{"compound": "Mo8Nb", "space_group": "I4/mmm, tetragonal", "method": "DFT-r2SCAN", "energy width ΔE of the hyperbolic window [eV]": 0.00, "average imaginary part of the interband relative permittivity (800–2500 nm)": 28}
{"compound": "Nb3Gd2Ge4", "space_group": "Pnma, orthorhombic", "method": "DFT-r2SCAN", "maximum spin moment within an atomic sphere [μB]": 7.07, "average spin splitting within 1 eV below the valence band maximum [eV]": 0.019, "average spin splitting within 1 eV above the conduction band minimum [eV]": 0.031, "energy of the most stable non-altermagnetic spin configuration with respect to the most stable altermagnetic one [meV per magnetic atom]": -0.1}
{"compound": "Ru3CoY2", "space_group": "R-3m, rhombohedral", "method": "DFT-r2SCAN", "elastic tensor component C11 [GPa]": 215, "elastic tensor component C12 [GPa]": 167, "elastic tensor component C13 [GPa]": 101, "elastic tensor component C33 [GPa]": 231, "elastic tensor component C44 [GPa]": 43.4, "elastic tensor component C14 [GPa]": 10.2}
{"compound": "Al4EuBaO8", "space_group": "P-31m, trigonal", "method": "DFT-r2SCAN", "Al 3p orbital occupancy per atom": 0.7, "centre of gravity of the occupied Al 3p states with respect to the top of the valence band [eV]": -7.79, "O 2p orbital occupancy per atom": 5.2, "centre of gravity of the occupied O 2p states with respect to the top of the valence band [eV]": -6.79}
{"compound": "Al2Ga8NiLa3", "space_group": "Pmmm, orthorhombic", "method": "DFT-r2SCAN", "La 5d orbital occupancy per atom": 2.1, "occupied La 5d band centre relative to E_F [eV]": -2.19, "La 4f orbital occupancy per atom": 0.1, "occupied La 4f band centre relative to E_F [eV]": -1.62, "Ni 3d orbital occupancy per atom": 8.9, "occupied Ni 3d band centre relative to E_F [eV]": -2.32}
{"compound": "ReCl3", "space_group": "R-3m, rhombohedral", "method": "r²SCAN+rVV10", "density of states effective mass for electrons [m_e]": 16, "CB effective density of states at 300 K [cm^-3]": 1.6e+21, "CB1–CB2 separation [eV]": 0.00, "effective mass (holes) [m_e]": 20, "m_h* (DOS) [m_e]": 15, "hole effective density of states (Nv) at 300 K [cm^-3]": 1.4e+21}
{"compound": "La5Ge2As", "space_group": "I4/mcm, tetragonal", "method": "DFT-r2SCAN", "avg. Bader charge (La) [e]": 1.04, "avg. Bader charge (Ge) [e]": -1.66, "avg. Bader charge (As) [e]": -1.85}
{"compound": "Cs4AsBr", "space_group": "C2/c, monoclinic", "method": "r²SCAN+rVV10", "zz component of the As electric-field-gradient tensor in its principal axis system [×10²¹ V/m²]": 9.03, "asymmetry parameter of the electric field gradient at As": 0.23, "magnitude of C_Q(As) [MHz]": 67.9, "position of the highest-frequency peak in the arsenic NQR spectrum [MHz]": 34.3, "zz component of the Br electric-field-gradient tensor in its principal axis system [×10²¹ V/m²]": -4.00, "asymmetry parameter of the electric field gradient at Br": 0.27}